Simulation summary

Cu3Al (space group Pmmn), isolated Mg impurity | r2SCAN (remark: it replaces Al; with a chemical potential of -0.69 eV for the replaced atom) | heat of solution ΔH_sol from the pure element -0.02 eV
YNi4As2 (space group P42/mnm), isolated Al impurity | r2SCAN (remark: it replaces Ni; with a chemical potential of 0.0 eV for the replaced atom) | heat of solution ΔH_sol from the pure element -0.32 eV
V5S4 (space group I4/m), dilute Mn solute | r2SCAN (remark: it replaces V; with a chemical potential of 0.0 eV for the replaced atom) | heat of solution ΔH_sol from the pure element 0.52 eV
Ni3Rh3S8 (space group R-3m), isolated Mn impurity | r2SCAN (remark: it replaces Ni; with a chemical potential of -0.58 eV for the replaced atom) | heat of solution ΔH_sol from the pure element -1.81 eV
Fe2MnAl (space group I4mm), isolated Te impurity | r2SCAN (remark: it replaces Al; with a chemical potential of -0.63 eV for the replaced atom) | heat of solution ΔH_sol from the pure element 0.93 eV
Sc5Si3 (space group P63/mcm), isolated Mn impurity | r2SCAN (remark: it replaces Si; with a chemical potential of -2.16 eV for the replaced atom) | heat of solution ΔH_sol from the pure element 0.46 eV
L21 Co2FeAl, isolated Mn impurity | r2SCAN (remark: it replaces Fe; with a chemical potential of -0.5 eV for the replaced atom) | heat of solution ΔH_sol from the pure element -0.48 eV
δ-TiN, isolated Al impurity | r2SCAN (remark: it replaces Ti; with a chemical potential of -2.86 eV for the replaced atom) | heat of solution ΔH_sol from the pure element -1.26 eV
211 MAX phase V2AlC, isolated Ru impurity | r2SCAN (remark: it replaces Al; with a chemical potential of -0.67 eV for the replaced atom) | heat of solution ΔH_sol from the pure element 0.05 eV
CeZn3 (space group Pnma), isolated Al impurity | r2SCAN (remark: it replaces Zn; with a chemical potential of -0.3 eV for the replaced atom) | heat of solution ΔH_sol from the pure element -0.70 eV
Ti2AlN (space group P63/mmc), dilute Co solute | r2SCAN (remark: it replaces Al; with a chemical potential of -0.78 eV for the replaced atom) | heat of solution ΔH_sol from the pure element 0.51 eV
Ti3Sb (space group Pm-3n), dilute Cu solute | r2SCAN (remark: it replaces Sb; with a chemical potential of -1.78 eV for the replaced atom) | heat of solution ΔH_sol from the pure element 0.30 eV
MAX-phase V2GaC, isolated Si impurity | r2SCAN (remark: it replaces Ga; with a chemical potential of -0.66 eV for the replaced atom) | heat of solution ΔH_sol from the pure element -0.60 eV
Cu7Ag (space group Fm-3m), isolated Zn impurity | r2SCAN (remark: it replaces Ag; with a chemical potential of 0.0 eV for the replaced atom) | heat of solution ΔH_sol from the pure element -0.83 eV
Nb5N6 (space group P63/mcm), dilute Rh solute | r2SCAN (remark: it replaces Nb; with a chemical potential of -1.92 eV for the replaced atom) | heat of solution ΔH_sol from the pure element 1.66 eV
rhombohedral Bi (space group R-3m), isolated Sn impurity | r2SCAN+rVV10 (remark: it replaces Bi) | heat of solution ΔH_sol from the pure element 0.21 eV | solution energy at the solubility limit 0.21 eV | solute relaxation volume -8.1 Å³ per solute atom
SrRuO3 (space group Pnma), dilute Co solute | r2SCAN (remark: it replaces Ru; with a chemical potential of -1.27 eV for the replaced atom) | heat of solution ΔH_sol from the pure element -2.02 eV
Ti8AlC4 (space group I4/m), isolated Fe impurity | r2SCAN (remark: it replaces Al; with a chemical potential of -0.95 eV for the replaced atom) | heat of solution ΔH_sol from the pure element 0.82 eV
Ti5Si3 (space group P63/mcm), isolated Y impurity | r2SCAN (remark: it replaces Ti; with a chemical potential of -0.71 eV for the replaced atom) | heat of solution ΔH_sol from the pure element 0.22 eV
Mo2C (space group Pbcn), isolated Al impurity | r2SCAN (remark: it replaces Mo; with a chemical potential of -0.08 eV for the replaced atom) | heat of solution ΔH_sol from the pure element 0.27 eV
tetragonal YC2 (space group I4/mmm), dilute titanium atom occupying an yttrium lattice site | r2SCAN (remark: with a chemical potential of -1.24 eV for the replaced atom) | heat of solution ΔH_sol from the pure element 0.68 eV
Hf3Al3N (space group Fd-3m), dilute Cu solute | r2SCAN (remark: it replaces Al; with a chemical potential of -0.55 eV for the replaced atom) | heat of solution ΔH_sol from the pure element -0.91 eV
MoRu7 (space group P-6m2), dilute Cu solute | r2SCAN (remark: it replaces Ru; with a chemical potential of -0.02 eV for the replaced atom) | heat of solution ΔH_sol from the pure element 0.68 eV
Mo3Al2C (space group P4132), dilute Cu solute | r2SCAN (remark: it replaces Al; with a chemical potential of -0.44 eV for the replaced atom) | heat of solution ΔH_sol from the pure element -0.50 eV